## a-HfO₂ slab with 6.7 OH per nm² following Mo(CO)₆ → Mo(CO)₅(ads) + CO(g), reaction Mo(CO)5* + H2 → Mo(CO)4(H2)* + CO, at a gas pressure of 10 Pa, in a 1.19 nm² simulation cell
transition-state theory on optB88-vdW//r2SCAN+rVV10 results
remark: not checked against measurements; one patch of a glass that a learned potential made
EA (Arrhenius) for volatile product desorption at 250 °C: 0.34 eV
log10 k in s⁻¹ for the product desorption step at 250 °C: 11.2

## bare TiN(100), reaction HfCl4 → HfCl3* + Cl* at a full inhibitor layer of ethanol (bound by EtOH → C2H5O* + ½ H2; 6.7 per nm²), 1.78 nm² cell, gas at 10 Pa
transition-state theory on optB88-vdW//r2SCAN+rVV10 results
remark: not checked against measurements; from a constrained structure, not a true saddle; the top is only an upper limit; the top may be a constrained point on the way into the layer; with estimated vibrations
lg(k/s⁻¹) for the reaction starting from the adsorbed state, 250 °C: -1.6
log10(k_rev/s⁻¹) at 250 °C: -2.0
log10 of the probability of reaction per gas-surface collision at 250 °C: -14.6